In₃Ga₅Sb₈ (P3m1, #156), cadmium substituting for gallium (site 1 of 5), 1 of 15 replaced; r²SCAN+rVV10; calculated gap between filled and empty levels: 0.000 eV
SrCuF₄ (I4/mcm, #140); HSE06; calculated gap between filled and empty levels: 5.251 eV; largest spin moment on one atom: 0.805 μB
MgTiTa2O8 (C2), neutral Ta vacancy (8-fold site), 48-atom cell; MN15; calculated gap between filled and empty levels: 3.468 eV; net spin moment of the cell: 1 μB; largest spin moment on one atom: 0.695 μB
ZrSnPtSe₆ (P3m1, #156), gallium substituting for platinum, 1 of 4 replaced; LDA; calculated gap between filled and empty levels: 0.000 eV